{"compound": "a-InGaZnO (In:Ga:Zn = 1:3:6)", "system": "Zn atom (bonded to 4 O; 3.31 Å from the defect) at interstitial H (charge -1; as H on metal; nearest metals Zn at 1.6 Å, Zn at 1.8 Å, Ga at 2.5 Å, Zn at 3.1 Å and Zn at 3.3 Å)", "method": "r²SCAN", "remark": "not checked against measurements; a learned potential made the glass; usually not the lowest form at this charge; without the cell's charged background, about 0.2 eV higher per unit of positive charge; with the core hole its sign may differ", "initial-state Zn 1s binding-energy shift (relative to its element's mean in the defect-free film) [eV]": -0.02, "initial-state Zn 1s binding-energy shift (relative to the same atom without the defect) [eV]": 0.18}
{"compound": "gas-phase dissociation TePhCl → TePh + Cl", "method": "B2GP-PLYP-D3(BJ)//ωB97X-D3(BJ)", "remark": "not checked against measurements", "bond dissociation energy at 0 K [eV]": 2.55}
{"compound": "c-boron nitride", "system": "hydrogen interstitial (H_{i}), total magnetic moment 1 μB for q = 0 and 0 μB for q = -1, metastable configuration at q = -1", "method": "r²SCAN", "mass-weighted displacement ΔQ between the charge states (0/-1) [amu^½ Å]": 0.85, "largest displacement of an atom between the charge states (0/-1) [Å]": 0.15}
{"compound": "N interstitial defect near the interface between SiO2 and the underlying Si3N4", "system": "1.1 Å into amorphous SiO2 from interface 2, bonded to 1 N + 1 Si at charge +1 and to 3 Si at charge -3", "method": "r²SCAN", "remark": "one site in one model; a metastable level in HSE06; its depth differs with its charge; the same calculation in HSE06 missed its lab check", "transition level above valence band of amorphous Si3N4 (+1/0) [eV]": 0.49}
{"compound": "gallium nitride", "system": "iridium interstitial (Ir_{i}), charge +3, atom: Ir with 6 N at 2.17 to 2.22 Å and 6 Ga at 2.33 to 2.78 Å, part of the defect", "method": "r2SCAN ΔSCF", "remark": "such values missed their lab check, which had only other elements; the frozen core may make Ir's shifts too large", "core-level Ir 4f binding-energy shift (relative to interstitial Ir at charge +1) [eV]": 2.23, "initial-state part of the Ir 4f shift (relative to interstitial Ir at charge +1) [eV]": 2.25, "final-state (screening) part of the Ir 4f shift (relative to interstitial Ir at charge +1) [eV]": -0.02}
{"compound": "the reactant complex of the gas-phase ligand exchange BH(CH3)2 + BH3 → BH2CH3 + BH2CH3", "system": "singlet", "method": "ωB97X-D3(BJ)", "B-C distance (bond that the reaction forms) [Å]": 2.91, "B-C Mayer bond order (bond that the reaction forms)": 0.00}
{"compound": "wurtzite AlN", "space_group": "P63mc", "system": "Zr on Al's site, charge 0, spin 1/2, about Cs symmetry, nucleus: Zr with 5 N at 2.06 to 2.74 Å, part of the defect and with the most spin", "method": "r2SCAN on HSE06 geometries", "net spin on the atom (in its Voronoi cell) [electrons]": 0.597}
{"compound": "(-111) surface of HfF4", "system": "reaction Hf* + 4 F* + Sn(acac)2(g) → Hf vacancy + HfF3(acac)(g) + SnF(acac)(g) at a top Hf atom (originally bonded to 6 F), 1.78 nm² surface cell", "method": "ωB97M-V//r2SCAN+rVV10", "remark": "r2SCAN+rVV10 missed its lab check on which materials etch", "overall reaction energy per atom removed [eV]": 2.42}
{"compound": "indium gallium zinc oxide", "space_group": "R3m", "system": "vanadium incorporated on the gallium sublattice, ordered structure, +2 charge state", "method": "HSE06 (partly with r2SCAN force constants) + T-matrix", "remark": "not checked against measurements; the defect's scattering is probably a little low; a charged defect's resonance can depend on the cell's size; the real, disordered material conducts heat much less well", "lowest resonant phonon-scattering frequency (sharp or broad, from the scattering phase shifts) [THz]": 4.9}
{"compound": "amorphous In-Zn-O with In:Zn = 1:5", "system": "O atom (neighbours Zn at 1.91 Å (which has 4 O), In at 2.11 Å (5 O), In at 2.14 Å (5 O); 2.6 Å from the defect) at an O vacancy holding two H (charge 0; as two H on metals; the missing O was bonded to 4 Zn; nearest metals Zn at 1.7 Å, Zn at 2.0 Å, Zn at 2.1 Å, Zn at 2.6 Å and In at 3.1 Å)", "method": "r2SCAN ΔSCF", "remark": "not checked against measurements; a learned potential made the glass", "core-level O 1s binding-energy shift (relative to its element's mean in the defect-free film) [eV]": 0.13}
{"compound": "GaP", "space_group": "F-43m", "system": "Si on Ga's site at the Ga core of the perfect 60° dislocation, Burgers vector 1/2⟨110⟩, line along ⟨110⟩, glide plane (111), core structure: glide set, with a 5/7 ring and a single period, one defect per 15.4 Å of line", "method": "r²SCAN", "remark": "not checked against measurements; includes the potential of a charged line, which depends on the cell", "transition level above the bulk valence band (+1/-1, at the core) [eV]": 0.69}
{"compound": "cubic yttrium oxide", "space_group": "Ia-3", "system": "scandium incorporated on the yttrium sublattice (ScY), charge +1, spin 1/2, on the Y site with 6 O at a mean 2.28 Å, about C1 symmetry, nucleus: O with 1 Sc at 2.18 Å and 3 Y at 2.27 to 2.38 Å, 2.85 Å from the atom with the most spin", "method": "HSE06", "net p spin on the atom (in its PAW sphere) [electrons]": 0.054}